First-principles data

1. TiV3O8 (Pm), neutral vanadium vacancy defect (site 1 of 3), simulation box of 24 atoms: HISS computed gap between filled and empty levels 2.346 eV, net spin moment of the cell 1 μB, largest spin moment on one atom 0.539 μB
2. HfPtGe (Pnma), substitutional Sn impurity at the Ge site, 1 in every 8 substituted: r2SCAN meta-GGA computed gap between filled and empty levels 0.000 eV
3. Cs2UO4 (Cmmm), neutral U vacancy defect, simulation box of 28 atoms: HSE06 hybrid DFT computed gap between filled and empty levels 0.701 eV, net spin moment of the cell 6 μB, largest spin moment on one atom 0.746 μB
4. Al4NP3 (R3m), substitutional Sb impurity at the P site (site 3 of 3), 1 in every 12 substituted: r2SCAN-L computed gap between filled and empty levels 0.000 eV
5. Ga6NP2As3 (Pm), substitutional S impurity at the N site, 1 in every 4 substituted: r2SCAN meta-GGA computed gap between filled and empty levels 0.000 eV
6. In8PAs3Sb4 (Pmm2), substitutional Sn impurity at the In site (site 8 of 8), 1 in every 16 substituted: DFT-LDA computed gap between filled and empty levels 0.000 eV
7. ZnAl2Se4 (P-42m), neutral Al vacancy, 56-atom cell: HSE12 computed gap between filled and empty levels 1.718 eV, net spin moment of the cell 1 μB, largest spin moment on one atom 0.300 μB
8. RbAu3Si (R3): optB88-vdW computed gap between filled and empty levels 0.056 eV
9. Ca3NbN3 (Cmcm), O substituting for N (6-fold site), 1 in 12: DD-r2SCANH computed gap between filled and empty levels 0.000 eV
10. Ge2Bi2S2Te3 (R3m), neutral Te vacancy defect (next to 6 Bi), simulation box of 36 atoms: HSE06 hybrid DFT computed gap between filled and empty levels 0.000 eV, net spin moment of the cell 0.000 μB, largest spin moment on one atom 0.067 μB
11. In4P2AsSb (Amm2), substitutional S impurity at the As site (site 1 of 2), x_S = 12.5%: r2SCAN meta-GGA computed gap between filled and empty levels 0.000 eV
12. Mg6CdZnS8 (P4/mmm), substitutional As impurity at the S site (next to 6 Mg), 1 in every 16 substituted: DD-PBE0 computed gap between filled and empty levels 0.000 eV
13. BaPd2S4 (P2_1/m), substitutional Bi impurity at the S site (next to 1 S), 1 in every 16 substituted: r2SCAN meta-GGA computed gap between filled and empty levels 0.000 eV
14. SrGeN2 (P2_1/c), neutral Ge vacancy defect, simulation box of 32 atoms: r2SCAN meta-GGA computed gap between filled and empty levels 0.475 eV
15. In3GaP2As2 (R3m), substitutional Sb impurity at the As site (site 3 of 4), 1 in every 12 substituted: DFT-LDA computed gap between filled and empty levels 0.000 eV
16. Ba2ScAsO6 (Fm-3m), substitutional F impurity at the O site, 1 in every 24 substituted: DD-r2SCANH computed gap between filled and empty levels 1.781 eV, net spin moment of the cell 1 μB, largest spin moment on one atom 0.193 μB
17. LaIrH6 (R-3m), substitutional Ce impurity at the La site, 1 in every 4 substituted: HSE06 hybrid DFT computed gap between filled and empty levels 3.297 eV
18. Cd5ZnS5Te (P3m1): r2SCAN meta-GGA computed gap between filled and empty levels 0.173 eV
19. In5AsSb4 (I-4), substitutional Sn impurity at the Sb site, 1 in every 12 substituted: HSE06 hybrid DFT computed gap between filled and empty levels 0.000 eV
20. Zr2SnSiTe2 (P-4m2): mBJ computed gap between filled and empty levels 0.000 eV
21. Bi3Te2S (P-3m1), Pt substituting for Bi (next to 3 S), 1 in 18: HSE06 hybrid DFT computed gap between filled and empty levels 0.000 eV
22. SrCaCu2F8 (I-4): HSE06 hybrid DFT computed gap between filled and empty levels 5.080 eV, largest spin moment on one atom 0.835 μB
23. CdZnIn4O8 (C2/m), neutral interstitial Li, simulation box of 28 atoms: DFT (PBEsol) computed gap between filled and empty levels 0.000 eV
24. GeSi2 (Amm2), neutral Si vacancy defect (site 4 of 4), simulation box of 36 atoms: HISS computed gap between filled and empty levels 0.164 eV